DFT results

We ran PET-MAD-S 1.6 (machine-learned potential) on VTaSiC3 (No. 156) (remark: without LO-TO splitting) and found that its highest phonon wavenumber at q = 0 (without LO–TO splitting) is 764 cm⁻¹.
When Ir7RhNi2 (P3m1) is calculated with PBEsol, the atomic volume is 13.4 A^3/atom.
When C4H2N2S4 (No. 14) (at 4.5 GPa) is calculated with rVV10, the atomic volume is 12.1 A^3/atom.
When L12 FePt3 (Pm-3m) (-0.8% uniaxial strain along [111]) is calculated with PBEsol+DMFT (remark: not the ground state), the largest lasting magnetic moment of any d shell in the paramagnetic regime is 2.918 μ_B and the largest instantaneous d-shell magnetic moment is 3.056 μ_B.
When Mn2FePtCo2 (No. 99) is calculated with r2SCAN (remark: doubtful), the net magnetization is 1.72 Bohr magnetons per atom.
When C12H4F4At2O2 (No. 2) is calculated with r2SCAN+D3(BJ), the crystallographic density D_x is 3.314 g/cc, the mean distance to the closest neighbouring atom is 1.310 Å, the a is 5.853 Å, the cell parameter along the b axis is 6.254 Å, the lattice parameter c is 9.622 Å and the average first-shell bond length around the At site is 2.194 Å.
When Y2HfTaZn12 (P-6m2) is calculated with r2SCAN, the density of electronic states g(E) within roughly 0.4 eV on either side of the Fermi level is 0.389 states/eV per atom.
When Au3Cu2 (No. 166) is calculated with HSE06, the formation enthalpy is -0.03 eV atom⁻¹.
We ran r2SCAN+D3(BJ) on Al5PAs4 (No. 166) (+3.6% uniaxial strain along [0001]) and found that its density of electronic states g(E) within roughly 0.2 eV on either side of the Fermi level is 0.306 states/eV per atom.
We ran B1WC on 36H-SiC (No. 156) and found that its theoretical bandgap is 2.80 eV. Experimentally, SiC (α (hexagonal), P63mc) has a band gap of 3.1 eV.
When Hg3Zn2CdSe3Te3 (No. 8) is calculated with r2SCAN, the crystallographic density D_x is 6.744 g/cc, the mean distance to the closest neighbouring atom is 2.590 Å, the a is 7.633 Å, the cell parameter along the b axis is 13.23 Å, the lattice parameter c is 7.580 Å and the ∠(a, c) of the conventional cell is 109.6 degrees.
We ran HSE06 on Cs2RbFeF6 (No. 87) (spins alternating (101) planes) and found that its maximum site-projected spin moment is 4.344 μ_B.